Computed values

Task: estimate the LDA result for zinc blende AlN co-doped with 8.33% Zn and 8.33% Hf on the cation sites (fully relaxed, single Al$_{40}$Zn$_{4}$Hf$_{4}$N$_{48}$ SQS) (remark: the same calculation in HSE06 missed its lab check).
Answer: calculated band gap (counting any defect levels) 1.93 eV